Boltzmann equation in r2SCAN+U gives CrNb(P2O7)2 (space group P1) (temperature: 600) (remark: without scattering by spins) a r2SCAN+U direction-averaged lattice thermal conductivity κL at 600 K of 2.15 W/(m K), a smallest principal value of the lattice thermal conductivity tensor at 600 K from the Boltzmann transport equation with r²SCAN+U of 1.79 W/(m K) and a κL,max/κL,min at 600 K from the r²SCAN+U phonon BTE of 1.55.